Simulation summary

Q: What does PBEsol+DMFT give for trigonal HfMnTe4 [P-3m1]?
A: The largest lasting moment of a d shell in the paramagnet is 3.224 μB and the largest instantaneous moment of a d shell is 3.434 μB.

Q: What does PBEsol+DMFT give for B20-type MnGe (ε = +3% along [001], all other strain components zero)?
A: The largest lasting moment of a d shell in the paramagnet is 1.448 μB, the largest instantaneous moment of a d shell is 2.387 μB and the mass enhancement of the quasiparticles is 3.092.

Task: estimate the PBEsol+DMFT result for orthorhombic TaVGe [Imma] (uniaxial strain ∥ [100]: -2.4%).
Answer: largest lasting moment of a d shell in the paramagnet 0.205 μB, largest instantaneous moment of a d shell 1.836 μB and mass enhancement of the quasiparticles 1.146

Task: estimate the PBEsol+DMFT result for Co4Ni3Cu [P2/m] (-2% uniaxial strain along [010]).
Answer: largest lasting moment of a d shell in the paramagnet 0.994 μB, largest instantaneous moment of a d shell 1.652 μB and mass enhancement of the quasiparticles 2.339

Q: What does PBEsol+DMFT give for HfZrMoSe6 [P312]?
A: The largest lasting moment of a d shell in the paramagnet is 1.533 μB and the largest instantaneous moment of a d shell is 2.266 μB.

Q: What does PBEsol+DMFT give for Fe5PbAl4 [P4/mmm]?
A: The largest lasting moment of a d shell in the paramagnet is 1.502 μB, the largest instantaneous moment of a d shell is 2.134 μB and the mass enhancement of the quasiparticles is 2.459.

Task: estimate the PBEsol+DMFT result for Mg3MnO4 [Cmmm].
Answer: largest lasting moment of a d shell in the paramagnet 4.836 μB and largest instantaneous moment of a d shell 4.852 μB

Task: estimate the PBEsol+DMFT result for rhombohedral Fe4CoGe2 [R-3m].
Answer: largest lasting moment of a d shell in the paramagnet 1.999 μB and largest instantaneous moment of a d shell 2.402 μB

Task: estimate the PBEsol+DMFT result for CrV2NbN4 [R3m].
Answer: largest lasting moment of a d shell in the paramagnet 2.504 μB and largest instantaneous moment of a d shell 2.819 μB

Task: estimate the PBEsol+DMFT result for trigonal Ni2AuCuSn4 [P-3m1].
Answer: largest lasting moment of a d shell in the paramagnet 0.057 μB, largest instantaneous moment of a d shell 0.951 μB and mass enhancement of the quasiparticles 1.117

Q: What does PBEsol+DMFT give for Au2NiSn [R3m] (+5.4% shear strain between [1-100] and [0001])?
A: The largest lasting moment of a d shell in the paramagnet is 0.166 μB, the largest instantaneous moment of a d shell is 0.974 μB and the mass enhancement of the quasiparticles is 1.460.

Q: What does PBEsol+DMFT give for trigonal TiMo3S2Se4Te2 [P3m1]?
A: The largest lasting moment of a d shell in the paramagnet is 0.397 μB, the largest instantaneous moment of a d shell is 1.757 μB and the mass enhancement of the quasiparticles is 1.208.

Q: What does PBEsol+DMFT give for tetragonal Ru4CoAl5 [P4/mmm]?
A: The largest lasting moment of a d shell in the paramagnet is 0.146 μB, the largest instantaneous moment of a d shell is 1.398 μB and the mass enhancement of the quasiparticles is 1.230.

Task: estimate the PBEsol+DMFT result for MnCo2Pb [Fm-3m] (-0.75% uniaxial strain along [001]).
Answer: largest lasting moment of a d shell in the paramagnet 3.582 μB and largest instantaneous moment of a d shell 3.724 μB

Task: estimate the PBEsol+DMFT result for La3TiO [Pm-3m].
Answer: largest lasting moment of a d shell in the paramagnet 0.671 μB, largest instantaneous moment of a d shell 1.781 μB and mass enhancement of the quasiparticles 1.342

Q: What does PBEsol+DMFT give for tetragonal TaCoNiGa [P4_2/mmc]?
A: The largest lasting moment of a d shell in the paramagnet is 0.406 μB, the largest instantaneous moment of a d shell is 1.452 μB and the mass enhancement of the quasiparticles is 1.545.